First-principles data

HSE gives Fe on Ti's site in anatase TiO2 [I41/amd] (charge +2, spin 2, about Cs symmetry, nucleus: O with 1 Fe at 1.90 Å and 2 Ti at 2.16 to 2.33 Å, 1.9 Å from the atom with the most spin) (remark: a lower, rearranged state exists) a principal ¹⁷O hyperfine value (smallest in size) of 12.2 MHz, a principal ¹⁷O hyperfine value (middle in size) of 16.5 MHz, a principal ¹⁷O hyperfine value (largest in size) of -80.2 MHz and a core-polarization part of the isotropic ¹⁷O hyperfine coupling of 28.4 MHz.